DFT results

O vacancy near the interface of SiO2 on Si0.75Ge0.25(001) strained to Si, 5.6 Å into the amorphous SiO2 from interface 2, at a site bonded to 2 Si, Fermi level at the VBM of Si0.75Ge0.25, against O2 molecules
functional: DFT-HSE06
remark: one site in one model; not checked against measurements
formation energy for a defect charge of 0: 5.69 eV

Ru(chd)(CO)2 adsorbed on Al-terminated RuAl(100), chd: 1,3-cyclohexadiene
functional: rev-vdW-DF2
remark: this method missed its lab check
E_form using solid Ru and CH4, H2O and H2 gases as references: 7.56 eV

N vacancy close to the Si(001)/Si2N2O interface, 1.7 Å into the amorphous Si2N2O from interface 2, at a site bonded to 3 Si, Fermi level at the VBM of Si, against N2 molecules
functional: DFT-HSE06
remark: one site in one model; a nearby site is lower; a lower state of another sort isn't counted; not checked against measurements
formation energy for a defect charge of +1: 2.79 eV

CH3N(C)CH2CCH* on Ni(111)
functional: r²SCAN+rVV10//rev-vdW-DF2
remark: the same calculation in rev-vdW-DF2 missed its lab check
formation energy relative to CH4(g), NH3(g) and H2(g): 5.60 eV

SiI2CH2CHCH2 adsorbed on Si-terminated MnP-type RhSi(011) (axes b < a < c)
functional: optB88-vdW//rev-vdW-DF2
remark: the same calculation in rev-vdW-DF2 missed its lab check; some starts fell apart, so it may be short-lived
formation energy w.r.t. CH4(g) + SiH4(g) + HI(g) + H2(g): -0.88 eV

CH2CH adsorbed on Si-terminated NbSi2(10-12)
functional: rev-vdW-DF2
remark: this method missed its lab check
reaction energy of formation from gaseous CH4 and gaseous H2: 1.48 eV

Cl occupying the oxygen site in amorphous 1:4:1 In-Ga-Zn oxide, at an O site originally bonded to Ga at 1.82 Å, Zn at 1.96 Å, In at 2.08 Å, Fermi level at the conduction band minimum, against ½Cl2 and ½O2
functional: DD-PBE0
remark: a learned potential made the glass; not checked against measurements; one site in one model
energy of formation for charge state +1: 2.67 eV

self-trapped-hole peroxide state (q = +2) in low-density amorphous InGaZnO4 (ρ = 5.53 g/cm³), on atoms within a few Å of an O site at the top of the valence band, originally bonded to Ga at 1.84 Å, Zn at 1.87 Å, Zn at 1.91 Å, Fermi level at the conduction band minimum, against the perfect film
functional: HISS
remark: a learned potential made the glass; not checked against measurements, and a related check on crystals missed; one site in one model
energy of formation for charge state +2: 4.46 eV

Mo(C2H4)Cp2Cl adsorbed on Mo(110)
functional: rev-vdW-DF2
remark: this method missed its lab check; some starts fell apart, so it may be short-lived
E_form using solid Mo and CH4, HCl and H2 gases as references: 6.98 eV

oxygen interstitial defect in amorphous In-Ga-Zn oxide of metal composition In:Ga:Zn = 1:3:2, at a site where it rests at charge 0 as a peroxide ion, with O bonded to Ga at 1.92 Å, Zn at 2.12 Å, and O bonded to Ga at 1.89 Å, Zn at 2.00 Å, Fermi level at the conduction band minimum, against ½O2
functional: HISS
remark: a learned potential made the glass; not checked against measurements, and a related check on crystals missed; one site in one model
energy of formation for charge state 0: 0.86 eV
energy of formation for charge state -2: -2.09 eV

N occupying the oxygen site in amorphous 1:2:1 In-Ga-Zn oxide, at an O site originally bonded to Zn at 1.93 Å, Zn at 1.94 Å, Zn at 2.01 Å, Ga at 2.02 Å, Fermi level at the conduction band minimum, against ½N2 and ½O2
functional: DD-PBE0
remark: a learned potential made the glass; not checked against measurements, and a related check on crystals missed; a single hole may be bound too weakly; one site in one model
energy of formation for charge state 0: 5.01 eV

O-vacancy defect near the interface of an amorphous HfO2 film on amorphous In2O3, 1.7 Å into the amorphous HfO2 from interface 2, at a site bonded to 3 Hf + 1 In, Fermi level at the VBM of amorphous In2O3, against O2 molecules
functional: DFT-r2SCAN
remark: one site in one model; a nearby site is lower; a lower state of another sort isn't counted; a lower structure may be missing; not checked against measurements
formation energy for a defect charge of +2: -0.70 eV

Al(CH3)F adsorbed on the Al-terminated Al3Ti(110) surface
functional: r²SCAN+rVV10//rev-vdW-DF2
remark: the same calculation in rev-vdW-DF2 missed its lab check
E_form using solid Al and CH4, HF and H2 gases as references: -2.04 eV

interstitial F in amorphous In-Ga-O with an In/Ga atomic ratio of 2/1, at a site where it rests at charge -1 as a fluoride ion, with F bonded to Ga at 2.04 Å, In at 2.41 Å, In at 2.49 Å, Fermi level at the conduction band minimum, against ½F2
functional: HISS
remark: a learned potential made the glass; not checked against measurements; one site in one model
energy of formation for charge state -1: -3.60 eV

CH3CHCHC adsorbed on the Si-terminated CoSi2(111) surface
functional: RPBE//rev-vdW-DF2
remark: the same calculation in rev-vdW-DF2 missed its lab check
reaction energy of formation from gaseous CH4 and gaseous H2: 5.34 eV

Al(acac)Cl adsorbed on Al/Co-terminated CoAl(110), acac: acetylacetonate
functional: optB88-vdW//rev-vdW-DF2
remark: the same calculation in rev-vdW-DF2 missed its lab check; the program warned about an electronic state
ΔE_form, energy zero set by solid Al and CH4, H2O, HCl and H2 gases: 0.05 eV